Computed values

Compound  Space group  Case  Method  Formation energy [eV per atom]
monoclinic YLuCl$_6$  C2  isolated sheet, 1-layer  PBE+D3(BJ)  -2.35
monoclinic CsTl$_3$Pb$_4$Br$_{12}$  Pm  -  AM05  -1.12